First-principles data

HSE06 gives Sr3In2O6 [I4/mmm, no. 139] a formation energy of -2.25 eV/atom. v2-sregTM gives La2Rh4CoNiB2 [I4/mmm] a magnetic moment of 0.06 μB/atom. HSE06 predicts that InGa2P2Sb [Imm2, no. 44] (-0.75% strain applied along the [010] axis) has a calculated smallest direct gap of 0.847 eV, an energy relative to the unstrained cell of 0.470 meV/atom and a uniaxial stress, positive in tension of -0.816 GPa. PBEsol predicts that ordered Ga1.5Al0.5NP [P3m1, no. 156] has a shear modulus (Hill average) of 59.30 GPa, a Young's modulus (Hill average) of 151.8 GPa, an elastic constant C11 of 191.6 GPa, an elastic constant C12 of 80.03 GPa, an elastic constant C13 of 61.18 GPa and an elastic constant C33 of 251.8 GPa.